{"formula": "dissociative electron attachment to gas-phase GaHI2 yielding I⁻ and GaHI", "xc": "CCSD(T)//ωB97X-D3(BJ)", "remark": "not checked against measurements", "thermodynamic energy threshold E_thr at 0 K [eV]": 0.07}
{"formula": "gas-phase reaction e + SiCl3Br → SiCl2Br + Cl⁺ + 2e", "xc": "CCSD(T)//ωB97X-D3(BJ)", "remark": "not checked against measurements", "thermodynamic energy threshold E_thr at 0 K [eV]": 17.52}